Computed values

[PBEsol] Hf4Mn in Ibam, orthorhombic: first-shell Hf bond distance (max.) = 3.450 Å
[HSE06] BaHfSb2O8 in C2/m, monoclinic, -1.5% isotropic strain within the (001) plane: first-shell Hf bond distance (max.) = 2.080 Å, strain perpendicular to the (001) plane = 0.946 %